DFT results

Compound & System & Functional & Remark & Quadrupole coupling C_Q of ¹⁷O [MHz] \\
\hline
amorphous indium gallium oxide with an atomic In:Ga ratio of 1:5 & O atom (bonded to 1 In and 2 Ga at 1.80 to 2.08 Å), defect-free quenched configuration #5 & LAK on r²SCAN geometries & such values missed their lab check; a learned potential made the glass & 4.95 \\
a-In–Ga–Zn–O with cation ratio In:Ga:Zn = 2:3:1 & O atom (bonded to 2 Ga and 1 Zn; 3.91 Å from the defect) at interstitial H (charge -1; as H on metal; nearest metals Ga at 1.6 Å, Ga at 2.3 Å, Ga at 2.5 Å, Ga at 2.7 Å and Ga at 3.0 Å) & LAK on r²SCAN geometries & such values missed their lab check; a learned potential made the glass; usually not the lowest form at this charge & 5.20 \\
a-In–Ga–Zn–O with cation ratio In:Ga:Zn = 5:1:3 & O atom (bonded to 3 In and 1 Zn at 2.01 to 2.27 Å), defect-free quenched configuration #6 & r²SCAN with semicore states & such values missed their lab check; a learned potential made the glass & -2.76 \\
a-In–Ga–Zn–O with cation ratio In:Ga:Zn = 1:4:1 & O atom (bonded to 1 Ga and 3 Zn; to 1 Ga and 2 Zn without the defect; 2.59 Å from the defect) at an O vacancy holding two H (charge 0; as two H on metals; the missing O was bonded to 1 In, 1 Ga and 1 Zn; nearest metals Zn at 2.1 Å, Ga at 2.2 Å, In at 2.6 Å, Ga at 2.8 Å and Zn at 3.1 Å) & LAK on r²SCAN geometries & such values missed their lab check; a learned potential made the glass & -2.36 \\
amorphous indium gallium oxide with an atomic In:Ga ratio of 1:2 & O atom (bonded to 1 In and 2 Ga; 3.28 Å from the defect) at interstitial H (charge +1; as a hydroxyl; nearest metals Ga at 2.5 Å, In at 2.6 Å, Ga at 2.7 Å, Ga at 2.8 Å and In at 3.2 Å) & LAK on r²SCAN geometries & such values missed their lab check; a learned potential made the glass & 4.95 \\
a-In–Ga–Zn–O with cation ratio In:Ga:Zn = 10:1:1 & O atom (bonded to 3 In and 1 Zn at 2.03 to 2.28 Å), defect-free quenched configuration #5 & LAK on r²SCAN geometries & such values missed their lab check; a learned potential made the glass & -2.89 \\
a-In–Ga–Zn–O with cation ratio In:Ga:Zn = 3:2:1 & O atom (bonded to 2 In and 2 Ga; to 1 In and 2 Ga without the defect; 2.63 Å from the defect) at interstitial H (charge -1; as H on metal; nearest metals Ga at 1.6 Å, In at 2.3 Å, Zn at 2.7 Å, In at 2.8 Å and In at 3.3 Å) & HSE06 on r²SCAN geometries & such values missed their lab check; a learned potential made the glass; usually not the lowest form at this charge & -3.50 \\
a-In–Ga–Zn–O with cation ratio In:Ga:Zn = 2:1:1 & O atom (bonded to 2 In, 1 Ga and 1 Zn; 2.77 Å from the defect) at an O vacancy holding one H (charge -1; as H on metal; the missing O was bonded to 1 In, 1 Ga and 1 Zn; nearest metals Ga at 1.5 Å, In at 1.8 Å, Zn at 2.1 Å, In at 3.6 Å and In at 3.6 Å) & LAK on r²SCAN geometries & such values missed their lab check; a learned potential made the glass; it may ionize in a larger cell; metals trap two of the electrons, and in HSE06 such forms are almost never as stable as charge +1 & 2.93 \\